Fe12Gd2P7 [Pm]
functional: r2SCAN meta-GGA
remark: the magnetic order is undecided
magnetization M: 0.4 μ_B/atom

NiPt2Ge [Fmmm]
functional: r2SCAN meta-GGA
magnetization M: 0.0 μ_B/atom